When the reaction O(surface) + F2(g) → 2 F(surface) + 1/2 O2(g) on fluorinated monoclinic HfO2(001), with 7.6 bridging F per nm², after replacing 1.9 O per nm² by 2 F each (1.05 nm² cell) is calculated with HSE06//r²SCAN+rVV10 (remark: not checked against measurements; a rebuilt layer, which a real surface needn't reach; the starting surface has a lower form), the mean reaction energy (from zero up to this coverage) is -4.88 eV.
We ran rev-vdW-DF2//r²SCAN+rVV10 on the reaction O(surface) + 1/2 S2(g) → S(surface) + 1/2 O2(g) on initially bare amorphous-phase Al2O3 with 9.9 × 10¹⁴ S atoms/cm² incorporated in place of O (periodic surface cell, 1.11 nm² in area) (remark: not checked against measurements; a rebuilt layer, which a real surface needn't reach; one patch of a glass that a learned potential made; the slab may be too thin) and found that its mean reaction energy (from zero up to this coverage) is 2.30 eV.
We ran r²SCAN+rVV10 on the reaction 1/2 I2(g) → I(surface) on initially unpassivated tungsten (110) surface with iodine adsorbed to an areal density of 10.6 atoms/nm² (periodic surface cell, 0.85 nm² in area) (remark: this method missed its lab check; a rebuilt layer, which a real surface needn't reach) and found that its mean reaction energy (from zero up to this coverage) is -1.46 eV and its mean reaction energy (from 7.1 per nm² up to this coverage) is 0.23 eV.
When the reaction 1/2 H2(g) → H(surface) on initially unpassivated niobium (110) surface with hydrogen adsorbed to an areal density of 3.3 atoms/nm² (periodic surface cell, 0.92 nm² in area) is calculated with RPBE//r²SCAN+rVV10 (remark: r2SCAN+rVV10 missed its lab check), the mean reaction energy (from zero up to this coverage) is -0.83 eV and the mean reaction energy (from 1.1 per nm² up to this coverage) is -0.84 eV.
When the reaction HF(g) → HF(surface, split or whole) on hydroxylated monoclinic ZrO2(001) with 7.5 μ-OH per nm², after adsorbing 1.9 HF/nm² (periodic surface cell, 1.07 nm² in area) is calculated with r²SCAN+rVV10 (remark: not checked against measurements), the mean reaction energy (from zero up to this coverage) is -1.64 eV and the mean reaction energy (from 0.9 per nm² up to this coverage) is -1.73 eV.
We ran r²SCAN+rVV10 on the reaction HF(g) → F(surface) + 1/2 H2(g) on initially unpassivated silver (111) surface with fluorine adsorbed to an areal density of 4.6 atoms/nm² (periodic surface cell, 0.86 nm² in area) (remark: this method missed its lab check) and found that its mean reaction energy (from zero up to this coverage) is -0.07 eV.
We ran rev-vdW-DF2//r²SCAN+rVV10 on the reaction S(g) → S(surface) on initially unpassivated rhodium (100) surface with sulfur adsorbed to an areal density of 0.9 atoms/nm² (periodic surface cell, 1.15 nm² in area) (remark: r2SCAN+rVV10 missed its lab check) and found that its mean reaction energy (from zero up to this coverage) is -6.14 eV.
We ran RPBE//r²SCAN+rVV10 on the reaction HCl(g) → Cl(surface) + 1/2 H2(g) on Si(111) slab with Cl surface coverage of 5.2 atoms per square nanometre, built from the bare (2×2) surface with adatoms and rest atoms (periodic surface cell, 1.53 nm² in area) (remark: r2SCAN+rVV10 missed its lab check on metals; a rebuilt layer, which a real surface needn't reach) and found that its mean reaction energy (from zero up to this coverage) is -1.35 eV.